Li3Hg2In3SeS7 (space group P1) was studied in HLE16, where its hole mass (harmonic mean over directions) equals 0.911 m_e.
UB2O6 (space group C2/c) was studied in HSE06+D3(BJ) (remark: doubtful: differences from other cells or methods may come from unequal k-meshes, smearings or other settings), where its hole mass (harmonic mean over directions) equals 7.761 m_e.
Cs2CdGeO4 (space group I-4) was studied in HSE06 (remark: doubtful), where its hole mass (harmonic mean over directions) equals 2.921 m_e.
Zr2N2O (space group I4/mmm) was studied in PBEsol (remark: doubtful), where its hole mass (harmonic mean over directions) equals 0.741 m_e.